First-principles data

monoclinic Ge3Si (C2/m, no. 12), (100) plane strained biaxially by +1.6% by Tersoff (force field) → strain-induced change in total energy 6.517 meV atom⁻¹, mean in-plane stress (negative in compression) 2.903 GPa
tetragonal K2BiNbO6 (P4/mmm, no. 123) by PBEsol (remark: doubtful) → N(E) within ~0.2 eV of E_F 0.154 states/eV per atom
orthorhombic PtIr3Ge2Si2 (Amm2, no. 38) by PBE → mean atomic volume 14.8 Å³ per atom
monoclinic Fe2CoNi (P2/m, no. 10) by PBE → N(E) within ~0.2 eV of E_F 0.900 states/eV per atom, ⟨v_F⟩ 2.802 10⁵ m/s, spin polarisation of the electronic states near the Fermi level -52.73 %, max. atomic spin moment m_s 2.506 μB